Calculations on atomic H adsorbed on Rh(111) precovered with 1.9 (Cp) per nm² (1.57 nm² cell) with rev-vdW-DF2 yield a d(H_ads–Rh_surf), shortest of 1.85 Å.